DFT results

Compound & Space group & Functional & Density of states within about 0.2 eV of the Fermi level [states/eV per atom] & Mean Fermi velocity [10⁵ m/s] & Spin polarisation near the Fermi level [%] & Largest spin moment on one atom [μB] \\
\hline
MnPd₂Cu & #225 & r²SCAN+rVV10 & 0.204 & 8.578 & -5.25 & 4.194 \\